With r²SCAN with the coupling to phonons, we obtain for Lu₃SeS₂ (space group P3̄m1) a r2SCAN Sommerfeld coefficient of 11.96 mJ/(mol K²).
With r²SCAN with the coupling to phonons, we obtain for Al₈BC₅ (space group Cm) a r2SCAN Sommerfeld coefficient of 3.96 mJ/(mol K²).